DFT results

- TiN in Fm-3m, cleavage through a sheet of interstitial O in the (100) plane, 2.79 O per nm² or 1 per 4 primitive cells of the plane, neutral cell, cut between atomic planes 2.12 Å apart, with Ti and N outermost on both sides: RPBE on rescaled r2SCAN geometries (remark: not checked against measurements) change in the rigid work of separation per O atom (from the pure crystal's) -2.30 eV, peak traction (in rigid separation, estimated at r2SCAN's peak opening) 13.6 GPa, relative change in the peak traction (from the pure crystal's, estimated at r2SCAN's peak opening) -49.7 %